First-principles data

Cd₃Se₂S [Cmc2₁, #36] | PET-OMat-S+D3(BJ) (machine-learned potential) | ΔH_mix relative to CdS (P63mc) and CdSe (P63mc): 1.234 meV per atom
Cd₆Se₅S [P31m, #157] | PET-OMat-S+D3(BJ) (machine-learned potential) | ΔH_mix relative to CdS (P63mc) and CdSe (P63mc): 1.361 meV per atom